Simulation summary

face-centered cubic Pd
functional: vdW-DF-cx
compression modulus: 197 GPa
measured: bulk modulus = 195 GPa

HfO2 (space group Pca21)
functional: r2SCAN meta-GGA
compression modulus: 223 GPa
measured: HfO2 (PbCl2 type, Pnma): bulk modulus = 340 GPa

cubic YBr3 (space group Pm-3m, No. 221)
functional: DFT (PBEsol)
compression modulus: 32 GPa

cubic ZrNi3 (space group Pm-3m, No. 221)
functional: EAM (force field)
compression modulus: 134 GPa